Simulation summary

| Compound | Symmetry | System | Theory | Remark | Result |
|---|---|---|---|---|---|
| reaction AlH3(N(CH3)3)* → AlH3* + N(CH3)3* on Ru(0001) precovered with 2.5 acac per nm² | - | 1.59 nm² cell, acac: acetylacetonate | rev-vdW-DF2 | this method missed its lab check on clean surfaces' barriers; the barrier may be too high, as the path starts above the reactants' lowest state; only an estimate, as no saddle converged | transition-state energy relative to the adsorbed reactant 2.10 eV; saddle-point energy with respect to the gaseous reactant -1.14 eV |
| bare Ge(100), with buckled dimers (p(2×2)) | - | O atom (in C4H10AlO; bonded to C and Al, and to Ge of the surface) of the adsorbed product of the step AlMe2(OiPr) → AlMe(OiPr)* + Me*, coverage 0.78 per nm² | PBEsol ΔSCF on r2SCAN+rVV10 geometries | its lab check passed, but had no case like this; the product may have lower forms | O 1s core ionization energy (relative to the vacuum level of the surface with no adsorbate, calibrated using one experimental peak) 537.17 eV |
| a-In–Ga–Zn–O with cation ratio In:Ga:Zn = 1:2:1 | - | Ga atom (with a share of the trapped electrons; neighbours O at 1.88, 1.97 and 2.03 Å; nearest metal Zn at 2.71 Å; 1.57 Å from the defect) at an O vacancy (charge 0; the missing O was bonded to 1 In, 1 Ga and 1 Zn; nearest metals Ga at 1.6 Å, Zn at 1.8 Å, In at 2.5 Å, Zn at 3.2 Å and Ga at 3.3 Å) | r²SCAN | not checked against measurements; a learned potential made the glass; with the core hole its sign may differ | Ga 1s XPS binding energy shift (initial-state approximation) referenced to the mean of all Ga sites in the defect-free film 0.21 eV; initial-state contribution to the Ga 1s binding energy shift, referenced to the same atom with no defect present 0.07 eV |
| monoclinic ZrO2 | P21/c | Mn on Zr's site, charge -1, spin 2, about C1 symmetry, nucleus: O with 1 Mn at 1.93 Å and 2 Zr at 2.06 Å, 1.93 Å from the atom with the most spin | HSE06 | - | ¹⁷O A_iso -0.11 MHz; axial component of the ¹⁷O hyperfine tensor, (A∥ − A_iso)/2 2.17 MHz; ¹⁷O quadrupole coupling constant -2.87 MHz; EFG asymmetry (Vxx − Vyy)/Vzz 0.44; Voronoi spin population of the atom -0.016 electrons; spin-up minus spin-down s occupation in the atom's PAW sphere -0.001 electrons |
| SiHBr adsorbed on Sc/Si-terminated ScSi(010) (axes c < a < b) | - | - | RPBE//rev-vdW-DF2 | the same calculation in rev-vdW-DF2 missed its lab check; some starts fell apart, so it may be short-lived | ΔEf (vs. SiH4(g), HBr(g), H2(g)) -1.30 eV |
| amorphous In-Zn mixed oxide with a molar In-to-Zn ratio of 1:2 | - | Zn atom (bonded to 4 O; 3.44 Å from the defect) at an O vacancy (charge +2; the missing O was bonded to 2 In and 1 Zn; nearest metals In at 2.1 Å, Zn at 2.2 Å, In at 2.3 Å, Zn at 2.6 Å and Zn at 3.2 Å) | LAK on r2SCAN geometries | such values missed their lab check; a learned potential made the glass | electric quadrupole interaction constant C_Q(⁶⁷Zn) 23.8 MHz |
| α-cristobalite SiO2(101) slab with a surface F density of 4.9 atoms/nm² | - | N atom (bonded to 2 C and Sn, and to Si of the surface) of intact adsorbed Sn(NMe2)4, surface coverage 0.61 nm⁻² | PBEsol ΔSCF on r2SCAN+rVV10 geometries | its lab check passed, but had no case like this | N 1s core ionization energy (relative to the vacuum level of the surface with no adsorbate, calibrated using one experimental peak) 405.47 eV |
| Ge-O bond breaking by H2O in the water-solvated Ge(OH)3-OGe(OH)3 cluster model of GeO2 | - | associative reaction in pure water with 4 more waters included explicitly | ωB97M-V/SMD//B3LYP-D4 | this method missed its lab check | relative Gibbs energy of the pre-reactive complex (25 °C, separated reactants as zero) 7.5 kJ/mol; G_rel of the 1st intermediate (adduct, T = 25 °C, referenced to separated reactants) 23.1 kJ/mol; free energy of intermediate 2 (an adduct) with respect to the isolated reactants at 25 °C 51.6 kJ/mol; G(INT3, adduct) − G(separated reactants) at 25 °C 31.9 kJ/mol; product-complex free energy at 25 °C, referenced to the free reactants 10.8 kJ/mol |